Sc4Rh2CoPd in R-3m
functional: PBEsol
mean atomic volume: 16.1 Å3/atom

Fe3Si in Fm-3m, In substituting for Si, 1 in 8
functional: PBEsol
DOS within ~0.4 eV of E_F: 0.924 states/eV per atom
degree of spin polarisation around E_F: 9.42 %
maximum site-projected spin moment: 2.547 Bohr magnetons